Simulation summary

bare W(110), surface W atom (bonded to H and 10 W; level with the adsorbate-free surface's top heavy atom; one of 2 alike) beside reacted Hf(NMe2)4 (split into C8H23HfN4 (on W) and H (on W)), coverage 0.88 per nm² by r²SCAN+rVV10 (remark: other products may be lower) → bond length W-H 1.90 Å, shortest bond length W-W 2.68 Å, longest bond length W-W 3.16 Å